| Crystal | Symmetry | System | Functional | Remark | Result |
|---|---|---|---|---|---|
| magnesium iridium platinum silicide Mg₄IrPtSi₂ | P-6m2 | on the lattice of Mg4IrPtAl2 | GGA-PBEsol | doubtful | c-axis ρ_e-ph at 300 K 332.7 uOhm cm |
| MgY₂Cu intermetallic | P4/mmm | - | r²SCAN | - | c-axis ρ_e-ph at 300 K 29.58 uOhm cm; electron-phonon coupling strength λ 0.364; electron mean free path at 300 K 5.584 nm |